DFT results

Q: What does HSE06 give for TiPt2Ag (space group I4/mmm)?
A: The elastic Debye temperature is 324.9 K.

Task: estimate the optB88-vdW result for Cu2ZnPbS2Se2 (space group #42).
Answer: elastic Debye temperature 210.5 K

Q: What does SG4 give for CaLa2ZrO6 (space group #148)?
A: The elastic Debye temperature is 425.0 K.

Task: estimate the PBEsol result for Lu2C3N6 (space group #12).
Answer: elastic Debye temperature 427.1 K

Q: What does PET-MAD-S 1.6 (machine-learned potential) give for K2Al2Po3Te (space group #42)?
A: The elastic Debye temperature is 160.9 K.

Q: What does PBEsol give for Nb8Sn (space group #69)?
A: The elastic Debye temperature is 317.3 K.

Q: What does PET-MAD-S 1.6 (machine-learned potential) give for Cs2AgTaSe4 (space group Fddd)?
A: The elastic Debye temperature is 129.6 K.

Q: What does PET-OMat-S (machine-learned potential) give for WInO4 (space group C2/m) (remark: doubtful: it relaxed to a cell whose proportions differ from the given one's by over 8%)?
A: The elastic Debye temperature is 442.8 K.

Q: What does PBEsol give for YAlCO (space group #166)?
A: The elastic Debye temperature is 682.0 K.

Task: estimate the PBEsol result for ordered In0.8Ga0.2N (space group #44).
Answer: elastic Debye temperature 403.9 K

Task: estimate the HSE06 result for Ti4NO (space group P2/m).
Answer: elastic Debye temperature 776.2 K

Task: estimate the PBEsol result for Na4CuNCl2 (space group Immm).
Answer: elastic Debye temperature 305.0 K